MnCoB [Ima2] by AM05 -> magnetization M 0.73 μB per atom
Al5N2P3 [R3m] by hybrid DFT (HSE06) -> lowest ω_opt(Γ) (< 0 if imaginary) 77.92 cm-1